Computed values

Task: estimate the r2SCAN result for GdMg3 (Fm-3m).
Answer: maximum local magnetic moment 7.43 μ_B, μ_0M 0.00 T, abs(P(E_F)) 0.0 % and energy of the lowest non-ferromagnetic order relative to the ferromagnetic state -91 meV per magnetic atom

Task: estimate the r2SCAN result for Ce3ThN4 (No. 221).
Answer: maximum local magnetic moment 0.63 μ_B, μ_0M 0.20 T, abs(P(E_F)) 38 % and energy of the lowest non-ferromagnetic order relative to the ferromagnetic state 5 meV per magnetic atom

Task: estimate the r2SCAN result for Er2Fe2Tl (No. 65) (remark: 4f moments left out).
Answer: maximum local magnetic moment 2.54 μ_B, μ_0M 0.44 T, abs(P(E_F)) 25 % and energy of the lowest non-ferromagnetic order relative to the ferromagnetic state 10.8 meV per magnetic atom

Task: estimate the r2SCAN result for GdO(OH) (No. 11).
Answer: maximum local magnetic moment 6.86 μ_B, μ_0M 0.00 T and energy of the lowest non-ferromagnetic order relative to the ferromagnetic state -5 meV per magnetic atom

Q: What does r2SCAN give for GdCu4Al8 (No. 139)?
A: The maximum local magnetic moment is 7.14 μ_B, the μ_0M is 0.00 T, the abs(P(E_F)) is 0.0 % and the energy of the lowest non-ferromagnetic order relative to the ferromagnetic state is -5 meV per magnetic atom.

Q: What does PBE give for PaOS (No. 129)?
A: The maximum local magnetic moment is 0.51 μ_B, the μ_0M is 0.16 T, the abs(P(E_F)) is 71 % and the energy of the lowest non-ferromagnetic order relative to the ferromagnetic state is 3 meV per magnetic atom.

Task: estimate the PBE result for RbNi3S3 (Fmmm).
Answer: maximum local magnetic moment 0.57 μ_B, μ_0M 0.00 T, abs(P(E_F)) 0.0 % and energy of the lowest non-ferromagnetic order relative to the ferromagnetic state -2 meV per magnetic atom

Task: estimate the PBE result for ThUGaAl3 (No. 160).
Answer: maximum local magnetic moment 2.38 μ_B, μ_0M 0.00 T, abs(P(E_F)) 0.0 % and energy of the lowest non-ferromagnetic order relative to the ferromagnetic state -8 meV per magnetic atom

Q: What does r2SCAN give for A-type Ce2O3?
A: The maximum local magnetic moment is 0.90 μ_B, the μ_0M is 0.00 T and the energy of the lowest non-ferromagnetic order relative to the ferromagnetic state is -3 meV per magnetic atom.

Task: estimate the r2SCAN result for CoIr3 (No. 221).
Answer: maximum local magnetic moment 2.04 μ_B, μ_0M 0.00 T, abs(P(E_F)) 0.0 % and energy of the lowest non-ferromagnetic order relative to the ferromagnetic state -56 meV per magnetic atom

Q: What does r2SCAN give for Gd2O2ClF (Amm2)?
A: The maximum local magnetic moment is 6.85 μ_B, the μ_0M is 0.00 T and the energy of the lowest non-ferromagnetic order relative to the ferromagnetic state is -4 meV per magnetic atom.

Task: estimate the r2SCAN result for NdRhSi (P4/nmm) (remark: 4f moments left out).
Answer: maximum local magnetic moment 0.09 μ_B, μ_0M 0.05 T, abs(P(E_F)) 49 % and energy of the lowest non-ferromagnetic order relative to the ferromagnetic state 18 meV per magnetic atom

Q: What does r2SCAN give for Rh2IrPd (No. 166) (remark: the magnetic order is undecided)?
A: The maximum local magnetic moment is 0.16 μ_B, the μ_0M is 0.08 T, the abs(P(E_F)) is 3 % and the energy of the lowest non-ferromagnetic order relative to the ferromagnetic state is 0.0 meV per magnetic atom.

Task: estimate the r2SCAN result for Hf3Ru2Au4 (I4/mmm).
Answer: maximum local magnetic moment 0.30 μ_B, μ_0M 0.03 T, abs(P(E_F)) 19 % and energy of the lowest non-ferromagnetic order relative to the ferromagnetic state 0.0 meV per magnetic atom

Q: What does r2SCAN give for Gd3Ni2B2N3 (I4/mmm) (remark: the magnetic order is undecided)?
A: The maximum local magnetic moment is 6.92 μ_B, the μ_0M is 0.66 T, the abs(P(E_F)) is 5 % and the energy of the lowest non-ferromagnetic order relative to the ferromagnetic state is -4 meV per magnetic atom.

Q: What does r2SCAN give for EuCuP (No. 194)?
A: The maximum local magnetic moment is 6.79 μ_B, the μ_0M is 1.40 T, the abs(P(E_F)) is 96 % and the energy of the lowest non-ferromagnetic order relative to the ferromagnetic state is 37 meV per magnetic atom.

Task: estimate the r2SCAN result for D03-ordered Fe3Al.
Answer: maximum local magnetic moment 2.64 μ_B, μ_0M 1.79 T, abs(P(E_F)) 70 % and energy of the lowest non-ferromagnetic order relative to the ferromagnetic state 121 meV per magnetic atom
In experiments on it, the ordered moment is 2.14 μB (for Fe, Fe I site) and the saturation magnetisation is 1.4 T.

Q: What does r2SCAN+rVV10 give for EuPb2Sb2 (No. 164) (remark: the magnetic order is undecided)?
A: The maximum local magnetic moment is 6.88 μ_B, the μ_0M is 0.47 T, the abs(P(E_F)) is 60 % and the energy of the lowest non-ferromagnetic order relative to the ferromagnetic state is 1.4 meV per magnetic atom.

Q: What does r2SCAN give for BaSc3N (No. 221) (remark: the magnetic order is undecided)?
A: The maximum local magnetic moment is 0.04 μ_B, the μ_0M is 0.04 T, the abs(P(E_F)) is 7 % and the energy of the lowest non-ferromagnetic order relative to the ferromagnetic state is 0.6 meV per magnetic atom.

Task: estimate the r2SCAN result for GdNiAl2 (Cmcm).
Answer: maximum local magnetic moment 7.10 μ_B, μ_0M 1.19 T, abs(P(E_F)) 40 % and energy of the lowest non-ferromagnetic order relative to the ferromagnetic state 5 meV per magnetic atom

Q: What does r2SCAN+U give for Ba2CuFeO5 (No. 123)?
A: The maximum local magnetic moment is 3.84 μ_B, the μ_0M is 0.00 T and the energy of the lowest non-ferromagnetic order relative to the ferromagnetic state is -67 meV per magnetic atom.

Task: estimate the r2SCAN result for La3Fe2Si2P (No. 139).
Answer: maximum local magnetic moment 2.47 μ_B, μ_0M 0.00 T, abs(P(E_F)) 0.0 % and energy of the lowest non-ferromagnetic order relative to the ferromagnetic state -137 meV per magnetic atom

Task: estimate the r2SCAN result for LaRu2P (Cmcm) (remark: the magnetic order is undecided).
Answer: maximum local magnetic moment 0.31 μ_B, μ_0M 0.00 T, abs(P(E_F)) 0.0 % and energy of the lowest non-ferromagnetic order relative to the ferromagnetic state -4.1 meV per magnetic atom

Task: estimate the r2SCAN result for Lu3Pd (Pnma).
Answer: maximum local magnetic moment 0.05 μ_B, μ_0M 0.06 T, abs(P(E_F)) 3 % and energy of the lowest non-ferromagnetic order relative to the ferromagnetic state 4 meV per magnetic atom